DFT results

compound, symmetry, theory, hull distance [meV atom⁻¹], density [g/cc], formation energy with SOC [eV atom⁻¹]
CrCuTlCl6, C2, r²SCAN+U+rVV10, 54, 3.82, -1.082